DFT results

r2SCAN0 predicts that ordered Cs0.5Rb0.5Br [P4/mmm] (remark: doubtful: it includes the strain energy of another functional's geometry) has an energy of mixing from RbBr and CsBr in the Fm-3m structure of 12.92 meV/atom.